| formula | system | functional | remark | result |
|---|---|---|---|---|
| H-covered Si(100)-p(2×1) with all dimers doubly occupied (one H per dimer Si) | O atom (in C3CoNO4; bonded to N, and to Si of the surface) of reacted Co(CO)3(NO) (inserted into a surface Si-Si bond), adsorbate coverage of 0.85 per nm² | r²SCAN ΔSCF on r²SCAN+rVV10 geometries | its lab check passed, but had no case like this; other products may be lower; less sure, as electrons probably drifted into a level that the hole pulls down | O 1s core-electron binding energy (CEBE) from the adsorbate-free substrate's vacuum level on a scale anchored to one measured line 536.49 eV |
| clean C54 TiSi₂(001) surface | O atom (bonded to 2 Si and Ti of the surface) of reacted NO (split into N (on Si and Ti) and O (on Si and Ti)), adsorbate coverage of 0.64 per nm² | PBEsol ΔSCF on r²SCAN+rVV10 geometries | its lab check passed, but had no case like this; the thin slab distorts; the surface is metastable, as it has a lower form; other products may be lower | binding energy Eb of the oxygen 1s level with respect to the Fermi energy after calibration to one experimental line 531.57 eV |